Calculated properties

| crystal | space group | system | theory | remark | DOS near EF (about ±0.4 eV) [states/eV per atom] |
|---|---|---|---|---|---|
| CoNi₄Si₁₀ | Immm | In_Si defect (next to 2 Co, 2 Ni and 6 Si), 10% In doping | DFT-LDA | doubtful: the average over energy may be far from the value at the Fermi level itself, and can even change the other way | 0.257 |